First-principles data

Formula; Symmetry; Functional; Result
tetragonal Ba2F2NiTe2; #115; DFT (r2SCAN); "mean Bader charge on barium atoms 1.56 e; mean Bader charge on nickel atoms 0.08 e; mean Bader charge on tellurium atoms -0.74 e; mean Bader charge on fluorine atoms -0.86 e"
monoclinic NiS2SeY4; #10; DFT (r2SCAN); "mean Bader charge on yttrium atoms 1.71 e; mean Bader charge on nickel atoms -2.05 e; mean Bader charge on selenium atoms -1.56 e; mean Bader charge on sulfur atoms -1.61 e"
trigonal Cu3Pd2Pt4; #156; DFT (r2SCAN); "mean Bader charge on palladium atoms -0.07 e; mean Bader charge on platinum atoms -0.20 e; mean Bader charge on copper atoms 0.31 e"
tetragonal IrRh2Ta; #123; DFT (r2SCAN); "mean Bader charge on tantalum atoms 1.67 e; mean Bader charge on rhodium atoms -0.43 e; mean Bader charge on iridium atoms -0.81 e"
orthorhombic Au5LaPd6; #71; DFT (r2SCAN); "mean Bader charge on lanthanum atoms 1.54 e; mean Bader charge on palladium atoms -0.07 e; mean Bader charge on gold atoms -0.23 e"
monoclinic Ag2CuMg8; #12; DFT (r2SCAN); "mean Bader charge on magnesium atoms 1.36 e; mean Bader charge on copper atoms -3.77 e; mean Bader charge on silver atoms -3.57 e"
triclinic Cl5O4Re2; #2; r²SCAN+rVV10; "mean Bader charge on rhenium atoms 2.56 e; mean Bader charge on oxygen atoms -0.77 e; mean Bader charge on chlorine atoms -0.41 e"
orthorhombic LiO8Ta3; #51; DFT (r2SCAN); "mean Bader charge on lithium atoms 0.91 e; mean Bader charge on tantalum atoms 3.07 e; mean Bader charge on oxygen atoms -1.26 e"
monoclinic O6Sr2TaTm; #14; DFT (r2SCAN); "mean Bader charge on strontium atoms 1.62 e; mean Bader charge on thulium atoms 2.18 e; mean Bader charge on tantalum atoms 3.01 e; mean Bader charge on oxygen atoms -1.40 e"
orthorhombic AlSn2Sr3; #62; DFT (r2SCAN); "mean Bader charge on strontium atoms 1.32 e; mean Bader charge on aluminum atoms 0.09 e; mean Bader charge on tin atoms -2.03 e"
tetragonal C2CuTh2; #139; DFT (r2SCAN); "mean Bader charge on thorium atoms 1.96 e; mean Bader charge on copper atoms -0.23 e; mean Bader charge on carbon atoms -1.84 e"
monoclinic BO3Ti; #15; r²SCAN+U; "mean Bader charge on titanium atoms 2.14 e; mean Bader charge on boron atoms 2.42 e; mean Bader charge on oxygen atoms -1.52 e"